Q: What does r2SCAN meta-GGA give for an O atom (bonded to 3 In and 1 Ga; 2.78 Å from the defect) at an O vacancy holding one H (charge -1; as H on metal; the missing O was bonded to 2 In and 2 Zn; nearest metals Ga at 1.6 Å, In at 1.6 Å, Zn at 2.1 Å, Ga at 3.2 Å and Zn at 3.4 Å) in amorphous indium gallium zinc oxide with an atomic ratio of In:Ga:Zn = 3:1:1 (remark: not checked against measurements; a learned potential made the glass; it may ionize in a larger cell; metals trap two of the electrons, and in HSE06 such forms are almost never as stable as charge +1; without the cell's charged background, about 0.2 eV higher per unit of positive charge; with the core hole its sign may differ)?
A: The initial-state contribution to the O 1s binding energy shift from the average over O atoms in the defect-free film is -0.15 eV and the initial-state chemical shift of the O 1s XPS binding energy from the same atom's defect-free value is -0.01 eV.

Q: What does HSE06 hybrid DFT give for V_O near the a-HfO₂/a-InGaZn₄O₇ interface (a-InGaZn₄O₇ side, 6.6 Å from interface 2, local coordination 1 Ga + 1 In + 2 Zn) (remark: one site in one model; one charge is only metastable; the glass itself may hold the carrier; a lower structure may be missing; this method missed its lab check; includes rebonding)?
A: The ε_vert(+1→+2) − E_VBM(a-InGaZn₄O₇) is 0.87 eV, the relaxation energy after the vertical transition from charge +1 to +2 is 2.27 eV and the configuration-coordinate difference ΔQ between the +2 and +1 charge states is 16.4 amu^½ Å.

Task: estimate the CCSD(T)//ωB97X-D3(BJ) result for the SbO₂⁻ + Cl dissociation channel of electron attachment to an isolated SbO₂Cl molecule (remark: not checked against measurements).
Answer: 0 K thermochemical limit for the reaction -0.96 eV

Q: What does harmonic transition-state theory on r2SCAN+rVV10//rev-vdW-DF2 give for SiH₄* dissociation into SiH₃* and H* on the Si-terminated C49-TiSi₂(021) surface (a < c < b) (remark: the same calculation in rev-vdW-DF2 missed its lab check on barriers)?
A: The log10 kf(200 °C) in s⁻¹ is 12.3, the log10 kf(300 °C) in s⁻¹ is 12.3, the log10 kf(400 °C) in s⁻¹ is 12.3, the log10 of the reverse rate coefficient in s⁻¹ per surface site at 300 °C, for unit coverages of the reacting species is 1.3 and the reactive sticking coefficient at 300 °C (log10) is -1.1.

Q: What does rev-vdW-DF2 give for CH₃NCC(CH₂)O on Ni-terminated δ-Ni₂Si(100), indexed with b < a < c (remark: this method missed its lab check)?
A: The formation energy relative to CH₄(g), H₂O(g), NH₃(g) and H₂(g) is 4.69 eV.

Task: estimate the r2SCAN meta-GGA result for wurtzite Al₀.₇₅Sc₀.₂₅N alloyed with B at 12.5% of the cation sites (relaxed lattice parameters and positions (zero stress), one Al₃₀Sc₁₂B₆N₄₈ SQS, no configurational averaging) (remark: the same calculation in r2SCAN+rVV10 missed its lab check).
Answer: ε∞ (E ⊥ c) 4.99 and optical dielectric constant along the c-axis 5.18

Q: What does HSE06 on r2SCAN geometries give for an O atom (neighbours Ga at 1.87 Å (which has 4 O), In at 2.14 Å (5 O), In at 2.14 Å (4 O); 2.34 Å from the defect) at an O vacancy (charge +1; the missing O was bonded to 2 In and 1 Ga; nearest metals Ga at 1.7 Å, In at 1.9 Å, In at 2.7 Å, Ga at 3.1 Å and Ga at 3.3 Å) in amorphous indium gallium oxide with an atomic In:Ga ratio of 1:1 (remark: a learned potential made the glass; this form is never the stable one in HSE06)?
A: The local s spin magnetization inside the PAW sphere is 0.006 electrons and the atomic p spin population (PAW sphere) is 0.065 electrons.

Q: What does HSE06 hybrid DFT give for a near-interface Ga dangling bond with three N back-bonds at SiO₂ on both polar faces of GaN (0.7 Å into the GaN from interface 1, the Ga face, (0001), of GaN against SiO2, total charge 0, reaction: Ga• + H2O → Ga-OH + H) (remark: one path at one site in one model; the released atom ends up bonded, not free; an end point may not be fully relaxed; may include a change elsewhere in the stack; not checked against measurements)?
A: The activation energy of the forward reaction is 1.78 eV.

Task: estimate the RPBE//rev-vdW-DF2 result for cyclo[C(CHCH₂)CHCHCHCH]* + * → cyclo[C(CHCH)CHCHCHCH]* + H* on CoAl(110) (Al/Co-terminated) (remark: not checked against measurements).
Answer: reaction energy with each species adsorbed separately -0.15 eV

Q: What does harmonic transition-state theory on rev-vdW-DF2 give for splitting of chemisorbed CH₂N into adsorbed CH₂ and a nitrogen adatom on Si-terminated MoSi₂(112) with the tetragonal structure (remark: this method missed its lab check on barriers; the surface itself rearranges)?
A: The log10 kf(200 °C) in s⁻¹ is 4.8, the log10 kf(300 °C) in s⁻¹ is 6.3, the log10 kf(400 °C) in s⁻¹ is 7.3 and the log10 of the reverse rate coefficient in s⁻¹ per surface site at 300 °C, for unit coverages of the reacting species is 1.3.

Q: What does r2SCAN meta-GGA give for an O atom (bonded to 2 Ga and 1 Zn; 2.77 Å from the defect) at an O vacancy holding two H (charge 0; as two H on metals; the missing O was bonded to 1 In and 2 Ga; nearest metals Ga at 2.1 Å, Ga at 2.4 Å, In at 2.5 Å, Ga at 2.9 Å and Ga at 3.3 Å) in amorphous indium gallium zinc oxide with an atomic ratio of In:Ga:Zn = 1:4:1 (remark: such values missed their lab check; a learned potential made the glass; the sign means little, as η is near 1)?
A: The ¹⁷O C_Q is 5.04 MHz and the electric field gradient asymmetry parameter is 0.94.

Task: estimate the HSE06 (partly with r2SCAN force constants) + T-matrix and Boltzmann transport result for a scandium dopant on a silicon site in 4H-silicon carbide (No. 186) (4H phase, silicon k position, q = -1, 1×10²⁶ defects/m³, orientation-averaged, no scattering by free electrons or holes) (remark: the same calculation in r2SCAN missed its lab check on dopants that give free carriers; the defect's scattering is probably a little low; from a small supercell, whose images affect the defect strongly).
Answer: lattice thermal conductivity (LTC) at T = 200 K 382 W/(m·K), lattice thermal conductivity (LTC) at T = 400 K 161 W/(m·K) and lattice thermal conductivity (LTC) at T = 600 K 108 W/(m·K)

Q: What does r2SCAN on r2SCAN+rVV10 cells give for hydrogenated amorphous silicon carbonitride (SiCN:H) with 39% H (remark: the glass is a bond-switching model)?
A: The computed HOMO-LUMO gap, band tails counted is 4.04 eV.

Q: What does r2SCAN meta-GGA give for a hydrogen–fluorine defect pair (Hᵢ–F_O) in ordered Hf₀.₅Zr₀.₅O₂ (No. 7) (ordered alloy, lowest-energy configuration for each charge state) (remark: not checked against measurements)?
A: The defect relaxation volume for q = 0 is 2.6 Å³, the strain derivative of the formation energy in charge state 0 under tensile biaxial strain in the (001) plane is -1 meV/% and the strain derivative of the defect formation energy under uniaxial tension along [100], charge state 0 is 12 meV/%.

Q: What does transition-state theory with Eckart tunneling on r2SCAN-D4//ωB97X-D3(BJ) give for the gas-phase conversion of Zn(C₂H₅)₂ to Zn(C₂H₅)(SiH₃) via silylation by SiH₄ with release of C₂H₆ (remark: not checked against measurements)?
A: The log10(k∞/cm³ molecule⁻¹ s⁻¹) at 100 °C is -31.8, the log10(k∞/cm³ molecule⁻¹ s⁻¹) at 200 °C is -27.9, the log10(k∞/cm³ molecule⁻¹ s⁻¹) at 300 °C is -25.3 and the log10(k∞/cm³ molecule⁻¹ s⁻¹) at 400 °C is -23.4.

Q: What does r2SCAN-D4//ωB97X-D3(BJ) give for the gas-phase conversion of WOCl₄ to WO(SiH₃)Cl₃ via silylation by Si₂H₆ with release of SiH₃Cl (remark: not checked against measurements)?
A: The H(products) − H(reactants) at 298 K is -4.9 kJ mol⁻¹.

Q: What does RPBE//rev-vdW-DF2 give for Ti(NH₃)Br₂(ads) → Ti(NH₃)Br(ads) + Br(ads) on TiN(100) with mixed N/Ti termination (remark: this method puts whole depositions too far uphill)?
A: The reaction energy with each species adsorbed separately is 0.90 eV.

Q: What does optB88-vdW//rev-vdW-DF2 give for N₂H₄* → 2 NH₂* on NH-precovered Ir(111) (7.8 NH/nm²) (surface cell area 1.03 nm²) (remark: not checked against measurements; the layer rearranges into a higher form than its reference, and a lower one may exist)?
A: The reaction energy with each species adsorbed separately is -0.81 eV.

Task: estimate the DFT-LDA result for wurtzite GaN alloyed with Y at 8.33% of the cation sites ((0001) film, -1% biaxial strain, one Ga₄₄Y₄N₄₈ SQS) (remark: not checked against measurements).
Answer: k_t² 2.7 %

Q: What does PBE0-D3(BJ)//ωB97X-D3(BJ) give for gaseous InI3 (name: indium triiodide) (remark: not checked against measurements)?
A: The vertical ionization potential is 9.24 eV, the adiabatic ionization potential is 9.08 eV and the adiabatic electron affinity Eea is 2.46 eV.

Task: estimate the B3LYP-D4/C-PCM result for the second transition state in the aqueous cleavage of the Si-N bond of Si(NH2)3-N(SiH3)2 (a cluster model of silicon nitride) by OH⁻ with N(CH3)4⁺ (3 further explicit waters, etchant at 1 mol/L, its parts already together, associative path; at this point: Si-N breaks and H transfer).
Answer: Si–N distance to the leaving group 2.487 Å and absolute value of the imaginary frequency 151 cm⁻¹

Task: estimate the PBE0-D3(BJ) result for the gas-phase reaction Sn(iBu)4 → Sn(iBu)3 + iBu.
Answer: interatomic distance from tin to the carbon atom of the leaving ligand in the reactant 2.166 Å, total Mayer-Wiberg bond order to the leaving ligand 0.86, relaxed bond force constant k_relaxed for the bond that dissociates 198 N/m, atoms-in-molecules (AIM) charge on the leaving ligand in the reactant -0.38 e and vertical bond dissociation energy, electronic energy only 320 kJ mol⁻¹

Q: What does r2SCAN meta-GGA give for a lutetium dopant on a hafnium site in baddeleyite-type hafnia (lowest-energy configuration for each charge state) (remark: not checked against measurements)?
A: The lowest principal value of the defect elastic dipole, q = -1, Fermi energy at the valence-band maximum (expansion positive) is 4.6 eV, the intermediate principal value of the force dipole tensor (elastic dipole, positive for dilation of the crystal) in the -1 charge state, EF at the valence band top is 6.0 eV and the maximum eigenvalue of the elastic dipole tensor Pij for q = -1 and EF = E_VBM (positive = expansive) is 10.0 eV.

Task: estimate the r2SCAN+rVV10 result for F on Te's site in ZnTe (F-43m).
Answer: net atomic charge of F from Bader analysis, defect charge state +1 -0.79 e and net atomic charge of F from Bader analysis, defect charge state -1 -0.82 e